First-principles data

HISS gives a film with its surfaces parallel to the (11-20) planes of Rb2K2BeAs2 (about 8 Å thick (on the ordered crystal's own axes), with Zn for the outermost Be) an electron affinity of 2.3 eV.